First-principles data

* Al$_2$O$_3$/4H-SiC(0001) interface with one nearby Si atom replaced by C, 0.6 Å from the Al$_2$O$_3$/4H-SiC(000-1) interface (C face, interface 2), on the SiC side, site bonded to 4 C: hybrid DFT (HSE06) (remark: one site in one model; includes a wider rearrangement of the stack; this method missed its lab check) (+2/+1) charge transition level above the VBM of 4H-SiC 1.56 eV, thermodynamic charge-transition level ε(+2/+1) below the conduction-band minimum of 4H-SiC 1.58 eV, E$_t$ − E$_v$ (+2/+1), a-Al$_2$O$_3$ 4.02 eV, conduction band minimum of amorphous Al$_2$O$_3$ minus the (+2/+1) charge transition level 1.42 eV, (+1/-1) charge transition level above the VBM of 4H-SiC 1.57 eV, thermodynamic charge-transition level ε(+1/-1) below the conduction-band minimum of 4H-SiC 1.57 eV
* OSG (SiCOH) with one methyl group per Si atom (modeled as Si$_{22}$C$_{22}$O$_{33}$H$_{66}$), one Cl2 molecule, one amorphous cell, at the diffusion path's bottleneck, nearest atom 1.33 Å from its center in the gas-free matrix, minimum penetrant–matrix distance Cl–H 2.53 Å: r²SCAN on r²SCAN+rVV10 geometries (remark: not checked against measurements; the glass is a bond-switching model; for the intact gas, which may also react with the glass; a lower path may be missing) permeation barrier (highest point on the lowest-barrier path through the glass, relative to the free gas) 0.87 eV, migration energy E$_m$ (deepest site to the peak of the lowest-barrier path across the glass) 0.91 eV
* InP (F-43m) with As on 3.12% of the P sites (6.1×10²⁰ cm⁻³), periodic array of neutral dopants, at the undoped r2SCAN+rVV10 lattice, no spin-orbit coupling: LAK on r²SCAN geometries (remark: not checked against measurements) zone-folding-corrected conduction-band group velocity relative to the undoped band's, at the Fermi level that one electron per dopant would give 1, spectral weight of the unfolded conduction band at the hypothetical E$_F$ for n = N$_{dopant}$ 100 %, relative As weight in conduction-band states at the one-electron-per-dopant filling level 1.2 %, percentage contribution of the replaced atom to the undoped conduction band, at the level it would fill to if each dopant gave one electron 1.3 %
* reaction Mo(CH2CHCH2)Cp(CO)2* → MoCp(CO)2* + CH2CHCH2* on Mo(110) precovered with 11.4 O per nm², in-plane cell area 1.75 nm²: r²SCAN+rVV10//rev-vdW-DF2 (remark: the same calculation in rev-vdW-DF2 missed its lab check on clean surfaces' barriers; the layer has a lower arrangement that the search missed; the layer rearranges into a higher form than its reference, and a lower one may exist) transition-state level on the energy profile, with the gas-phase reactant as zero -1.80 eV
* non-polar orthorhombic (Pbcn) ZrO2 with S on 3.12% of the anion sites, supercell of Zr$_{32}$O$_{62}$S$_2$, σ$_{ij}$ = 0 for all components: DFT (r2SCAN) (remark: not checked against measurements) energy above the polar orthorhombic phase (Pca2_1) 41.7 meV per formula unit
* ZnTe (space group F-43m) doped with 5.6×10²⁰ cm⁻³ Sb occupying 3.12% of the Te sublattice, neutral dopants in a periodic supercell, lattice constants fixed at the undoped r2SCAN+rVV10 values, without SOC: LAK on r²SCAN geometries (remark: not checked against measurements) relative band velocity at E$_F$ (doped/undoped, with the dopant-array band-folding correction) 0.98, spectral weight of the unfolded band at the Fermi surface 73 %, projection of the band onto Sb atoms at the Fermi surface 16 %, pre-doping band weight on the replaced atom at E$_F$ 2.6 %
* disilicon dinitride oxide (Cmc2$_1$), F$_{\mathrm{O}}$-F$_{\mathrm{O}}$ associate, charge -1, spin 1/2, about Cs symmetry, nucleus: Si with 3 N at 1.77 to 1.80 Å and 2 F at 1.89 to 1.91 Å, with the most spin, mean of 2 alike: hybrid DFT (HSE06) (remark: this charge is never the stable one) net spin within the atom's Voronoi cell 0.260 electrons, local s-channel spin population (PAW-sphere projection) 0.032 electrons, p-orbital spin population in the atom's PAW sphere 0.060 electrons, d-orbital spin population in the atom's PAW sphere 0.022 electrons
* C2/m β-Ga$_2$O$_3$ as a free-standing (010) film of 10 cation layers, hkl in the 12.2 × 3.0 × 5.8 Å cell setting, O → 2 Cl substitution at a coverage of 2 per 69 Å² on each surface: r²SCAN+rVV10 (remark: not checked against measurements) average bond distance of surface chlorine coordinated by 1 cation 2.13 Å, average atoms-in-molecules (AIM) charge per surface Cl atom bonded to 1 cation -0.57 e, mean bond length of surface chlorine with 2 cation neighbours 2.35 Å, average net atomic charge (Bader) of surface chlorine with 2 cation neighbors -0.55 e, mean bond length of surface oxygen with 2 cation neighbours 1.79 Å, average net atomic charge (Bader) of surface oxygen with 2 cation neighbors -1.25 e
* gaseous WO(CH3CH(CH3)O)Cl3: ωB97X-D3(BJ) electric dipole magnitude 4.66 D
* amorphous In-Ga-Zn oxide (In:Ga:Zn = 2:1:3), Zn atom (neighbours O at 1.96, 1.97 and 1.98 Å; H at 1.64 Å; nearest metal Zn at 2.73 Å; 1.64 Å from the defect) at an O vacancy holding two H (charge 0; as two H on metals; the missing O was bonded to 1 Ga and 3 Zn; nearest metals Zn at 1.9 Å, Zn at 2.0 Å, Zn at 2.5 Å, Ga at 3.2 Å and Zn at 3.3 Å): r²SCAN ΔSCF (remark: not checked against measurements; a learned potential made the glass) Zn 2p core-level shift (CLS) from the mean Zn binding energy in the pristine film -0.13 eV
* acid hydrolysis of the Al–N bond in the AlN cluster model AlF$_2$(H$_2$O)-NHAl(OH)$_2$(H$_2$O) by aqueous H$_3$O⁺, 3 more waters included explicitly, 1 mol dm⁻³ etchant, proceeds by hydrolysis: ωB97M-V/SMD//B3LYP-D4 (remark: this method missed its lab check; the metal has fewer neighbors than in many solids, so may react far more easily than its film; the metal may hold too few waters; ωB97M-V's barriers on metals are below measured ones; forms with a further bridge, which can be much lower, were left out) ΔG‡ component at 25 °C from the electronic energy in vacuum 187.1 kJ mol⁻¹, solvation part of ΔG$_{act}$ (continuum model, T = 25 °C) -111.6 kJ mol⁻¹, zero-point correction to the Gibbs free energy barrier at 25 °C -10.6 kJ mol⁻¹, thermal enthalpy part of the Gibbs energy barrier at 25 °C 1.5 kJ mol⁻¹, entropy correction (-TΔS) to the Gibbs activation energy at 25 °C -3.9 kJ mol⁻¹
* reaction HCl* → Cl* + H* on Ru/Si-terminated CsCl-type RuSi(110) precovered with 8.2 Cl per nm², in-plane cell area 0.97 nm²: harmonic transition-state theory on r²SCAN+rVV10//rev-vdW-DF2 (remark: the same calculation in rev-vdW-DF2 missed its lab check on clean surfaces' barriers; the layer has a lower arrangement that the search missed; the surface itself rearranges; the layer rearranges into a higher form than its reference, and a lower one may exist; the search may have missed a lower arrangement of the layer) log10 of the reactive sticking probability at 300 °C, assuming no blocking by the layer -6.2
* wurtzite Al$_{0.67}$Sc$_{0.33}$N doped with 16.7% Y on the cation sites, (0001) film biaxially strained by -1%, one Al$_{24}$Sc$_{16}$Y$_8$N$_{48}$ SQS, P reversal in 48 f.u., lowest path found, path unconstrained: DFT (r2SCAN) (remark: not checked against measurements) energy barrier for polarization reversal 49.6 meV per formula unit
* a-HfO$_2$ with each replaced O exchanged for 2 F, 2.5 per nm², starting from the bare surface, recoil ejection of HfF from the surface, one trajectory at a recoil energy of 17.96 eV, collective outward-normal kick to HfF including bridging ligands, 3 Hf-O, 3 Hf-F and 1 F-Hf surface bonds, Hf 2.83 Å below the highest atom, 1.19 nm² cell, 0 K, departing species defined as the kicked atoms and any ligands hanging on them, excluding any that split off: r²SCAN molecular dynamics (remark: may be off, as the trajectory didn't conserve energy well; a learned potential made the glass) force pulling the departing fragment back at t = 14.07 fs 8.28 eV/Å, force pulling the departing fragment back at t = 26.33 fs 8.05 eV/Å, force pulling the departing fragment back at t = 42.69 fs 5.90 eV/Å, force pulling the departing fragment back at t = 63.1 fs 3.20 eV/Å, force pulling the departing fragment back at t = 87.46 fs 3.51 eV/Å, force pulling the departing fragment back at t = 115.94 fs 2.64 eV/Å
* wurtzite aluminum nitride, O$_{\mathrm{N}}$-S$_{\mathrm{N}}$ associate, charge +1, spin 1/2, about C1 symmetry, nucleus: Al with 2 N at 1.86 to 1.87 Å, 1 O at 1.97 Å and 1 S at 2.28 Å, with the most spin: hybrid DFT (HSE06) (remark: this charge is never the stable one; the sign means little, as η is near 1) ²⁷Al C$_Q$ -8.81 MHz, nuclear quadrupole coupling asymmetry η 0.97
* amorphous indium-zinc oxide (1:1 In:Zn), O atom (bonded to 1 In and 3 Zn; 2.95 Å from the defect) at interstitial H (charge -1; as H on metal; nearest metals Zn at 1.6 Å, In at 2.0 Å, In at 2.7 Å, Zn at 2.7 Å and Zn at 2.8 Å): LAK on r²SCAN geometries (remark: such values missed their lab check; a learned potential made the glass; usually not the lowest form at this charge; includes a lasting rearrangement of the glass) ¹⁷O C_Q -1.51 MHz